Simulation summary

## (10-10) LaScPd2Ga2 surface (space group P-3m1), 7.7 Å slab
PET-MAD-S 1.6 (machine-learned potential) results
surface formation energy: 1.35 J m⁻²

## (10-10) Rb2NaP surface (space group P6_3/mmc), 4.6 Å slab
PBEsol results
surface formation energy: 0.18 J m⁻²

## (010) La2CoAg surface (space group P2_1/m), 4.5 Å slab
PBEsol results
surface formation energy: 0.85 J m⁻²

## Mg2Eu (space group P63/mmc), (10-10) surface, 10.8 Å film
r²SCAN results
surface formation energy: 0.66 J m⁻²

## (100) U2Co2Sn surface (space group P4/mbm), 10.8 Å slab
PBEsol+SOC results
surface formation energy: 1.85 J m⁻²

## (111) RhIn2 surface (space group Fm-3m), 10.9 Å slab
r2SCAN+SOC results
surface formation energy: 0.90 J m⁻²

## (100) LaPdAuSn2 surface (space group P4/nmm), 6.9 Å slab
HSE12 results
remark: doubtful: it includes the strain energy of another functional's geometry
surface formation energy: 1.07 J m⁻²

## (10-10) Cs3F2Cl surface (space group P-3m1), 3.8 Å slab
r²SCAN results
surface formation energy: 0.25 J m⁻²

## PaO2 (space group Fm-3m), (110) surface, 3.8 Å film
r2SCAN-L results
remark: doubtful: it includes the strain energy of another functional's geometry
surface formation energy: 1.24 J m⁻²

## SrAuBi (space group P63mc), (11-20) surface, 9.6 Å film
PBEsol results
surface formation energy: 0.67 J m⁻²

## (110) La2Pd2O5 surface (space group P4_2/m), 9.4 Å slab
PET-OMAD-S (machine-learned potential) results
surface formation energy: 0.82 J m⁻²

## (010) Y2Au surface (space group Pnma), 14.7 Å slab
PBEsol results
surface formation energy: 1.20 J m⁻²

## (001) cesium diiodobromide surface (space group Pnma), 14.5 Å slab
r2SCAN+D4 results
surface formation energy: 0.15 J m⁻²

## (0001) iridium surface (space group P6_3/mmc), 15.5 Å slab
MEAM (force field) results
surface formation energy: 2.82 J m⁻²

## (101) SrRuZnP surface (space group P4/nmm), 11.1 Å slab
PBEsol results
surface formation energy: 0.84 J m⁻²

## (101) Ti2Ni surface (space group I4/mcm), 13.2 Å slab
MEAM (force field) results
surface formation energy: 2.67 J m⁻²